Calculated properties

compound	symmetry	theory	remark	result
BAl3N4	#6	DFT-PBEsol	-	average volume per atom 9.3 A^3/atom
CdSc2S4	#82	DFT (r2SCAN)	-	CBM effective mass 1.25 m0
ordered Hg0.5Zn0.5O	#156	SevenNet-0 (machine-learned potential)	-	E_form -0.79 eV/atom
ordered Ga0.5Al0.5	#221	AM05	-	calculated energy gap 0.00 eV
PdNi2	Immm	DFT-PBEsol	-	density of states N(E) averaged over approximately E_F ± 0.2 eV 1.706 states/eV per atom; mean Fermi speed 2.334 10⁵ m/s; spin polarization near the Fermi level -81.71 %; maximum site-projected spin moment 0.776 μB
gold	#225	AM05	-	density of states N(E) averaged over approximately E_F ± 0.2 eV 0.274 states/eV per atom; mean Fermi speed 13.79 10⁵ m/s
AuIn	#225	DFT-PBE	doubtful	mean Fermi speed 13.12 10⁵ m/s
ordered Ba0.5Sr0.5Al4	#65	DFT-PBEsol	without LO-TO splitting	maximum zone-center phonon frequency (no LO-TO splitting) 378 cm-1